DFT results

AgNa2YCl6 (R3) by DFT-PBEsol => volume 25.0 Å³/atom
Ti$_3$Mo$_2$WB$_6$ (C2) by LAK (remark: doubtful: it includes the strain energy of another functional's geometry) => formation energy -0.81 eV/atom
Sr$_2$SI$_2$ (R-3m) by optB86b-vdW => lowest optical phonon at the zone centre (negative if imaginary) 47.01 cm⁻¹
ordered PtS$_{1.5}$Te$_{0.5}$ (P3m1), ε$_{biax}$ = +3% in the (0001) plane, all other strains zero by DFT (LDA) => computed band gap 0.00 eV